Computed values

Q: What does r2SCAN give for ScTaO4 in Cmc21 (remark: doubtful: it includes the strain energy of another functional's geometry)?
A: The formation energy is -3.33 eV/atom.

Task: estimate the PBE result for ordered BaZr0.5Ti0.5O3 in P4/mmm (remark: doubtful: it includes the strain energy of another functional's geometry).
Answer: formation energy -3.16 eV/atom

Q: What does PBEsol give for Nb3Co8Al in R3m (remark: doubtful: it includes the strain energy of another functional's geometry)?
A: The formation energy is -0.23 eV/atom.

Q: What does LDA give for CaH12O6I2 in P321 (remark: doubtful: it includes the strain energy of another functional's geometry)?
A: The formation energy is -1.45 eV/atom.